1. La3Ag2Au9 in Immm: DFT (r2SCAN) absorption cross section per unit volume of a small sphere in water from 400 to 700 nm 24 μm²/μm³, absorption cross section per unit volume of a small sphere in water from 700 to 1350 nm 5.2 μm²/μm³